Calculated properties

Calculations on YLaTa2O8 in C2 with WC yield a computed band-gap energy of 3.99 eV. With LDA, we obtain for lead(II) oxide (PbO) in No. 31 ((010) plane strained biaxially by +0.75%) a computed band-gap energy of 1.64 eV. As measured, unstrained PbO (litharge (α, tetragonal), P4/nmm) has a band gap of 1.9 eV.